Calculated properties

compound, case, theory, remark, result
4H-silicon carbide, "interstitial boron (B_i), net spin 0 μB at charge +1 and 1 μB at charge 0, in a metastable form at charge +1", DD-r2SCAN, "one charge is never the lowest (negative U); such barriers missed their lab check, and real ones can be far lower", classical capture barrier from the configuration-coordinate curves (electron capture at charge +1) 0.94 eV; Marcus capture barrier (electron capture at charge +1) 0.39 eV; classical capture barrier from the configuration-coordinate curves (hole capture at charge 0) 1.12 eV; Marcus capture barrier (hole capture at charge 0) 1.36 eV
amorphous HfO2 with 6.7 OH per nm², "reaction [C5H13O2Si]* + Ru(tmm)(CO)3 → [C5H13O2Si]Ru(tmm)(CO)2* + CO (Ru(tmm)(CO)3 = tricarbonyl(trimethylenemethane)ruthenium) at a full inhibitor layer of trimethoxy(propyl)silane (bound by Si(nPr)(OMe)3 + H* → SiC5H13O2* + CH4O; 2.5 per nm²), 1.19 nm² cell", HSE06-D3(BJ)//r2SCAN+rVV10, not checked against measurements; one patch of a glass that a learned potential made, transition-state energy (relative to the separated reactants) 1.37 eV; activation barrier (from the adsorbed state) 1.89 eV; reaction energy (from the separated reactants to the adsorbed products) 1.18 eV; reaction energy (from the separated reactants to the separated products) 1.19 eV
gaseous O2CH, name: the neutral radical of the formato ligand, ωB97M-V//ωB97X-D3(BJ), -, adiabatic electron affinity 3.50 eV
S vacancy with added 2 F near the interface of amorphous SiO2 on monolayer MoS2, 1.5 Å into the monolayer MoS2 from interface 1, HISS, one site in one model; a nearby site is lower; a lower state of another sort isn't counted; the same calculation in HSE06 missed its lab check, transition level above valence band of monolayer MoS2 (+2/0) 0.12 eV